PET-OMat-S (machine-learned potential) gives NaRuF6 [#148] (remark: doubtful: it relaxed to a cell whose proportions differ from the given one's by over 8%; without LO-TO splitting) a highest zone-center phonon frequency of 632 cm⁻¹.
PET-MAD-S 1.6 (machine-learned potential) predicts that RbLi2SbBr6 [R-3] (+1.6% biaxial strain in the (0001) plane) (remark: without LO-TO splitting) has a highest zone-center phonon frequency of 241 cm⁻¹.
r2SCAN predicts that VRhZn [No. 129] (-3% isotropic strain within the (001) plane) (remark: without LO-TO splitting) has a highest zone-center phonon frequency of 354 cm⁻¹.
rev-vdW-DF2 gives MoSi [Pm-3m] (remark: without LO-TO splitting) a highest zone-center phonon frequency of 271 cm⁻¹.
HSE06 predicts that MnPd$_5$ [No. 189] (remark: not the ground state; without LO-TO splitting) has a highest zone-center phonon frequency of 207 cm⁻¹.
MACE-MPA-0 (machine-learned potential) gives Sc$_2$S$_2$Te [No. 71] (remark: without LO-TO splitting) a highest zone-center phonon frequency of 275 cm⁻¹.
PBEsol predicts that Ag$_2$CdGeS$_4$ [No. 82] (+1.5% isotropic strain within the (001) plane) (remark: without LO-TO splitting) has a highest zone-center phonon frequency of 356 cm⁻¹.
MACE-MPA-0 (machine-learned potential) gives BiGaO$_3$ [No. 8] (remark: without LO-TO splitting) a highest zone-center phonon frequency of 582 cm⁻¹.
rev-vdW-DF2 predicts that Sb$_4$Se$_3$ [No. 166] (remark: without LO-TO splitting) has a highest zone-center phonon frequency of 186 cm⁻¹.
PBEsol predicts that SnPb$_3$CGe$_3$ [No. 156] (remark: without LO-TO splitting) has a highest zone-center phonon frequency of 443 cm⁻¹.
PBEsol gives Ag2In2SeS3 [C2] (+1.5% biaxial strain in the (001) plane) (remark: without LO-TO splitting) a highest zone-center phonon frequency of 301 cm⁻¹.
r2SCAN predicts that ilmenite-type ZnSiO3 [R-3] (-0.75% uniaxial strain along [1-100]) (remark: without LO-TO splitting) has a highest zone-center phonon frequency of 799 cm⁻¹.